Computed values

## the reaction Ru(chd)(CO)2* → Ru(chd)(CO)* + CO* on Ru(0001), chd: 1,3-cyclohexadiene
rev-vdW-DF2 results
remark: this method missed its lab check
activation barrier from the adsorbed reactant: 0.36 eV

## the reaction Mo(CH3)Cl2* → Mo(CH3)Cl* + Cl* on Mo(110)
optB88-vdW//rev-vdW-DF2 results
remark: the same calculation in rev-vdW-DF2 missed its lab check
activation barrier from the adsorbed reactant: 0.09 eV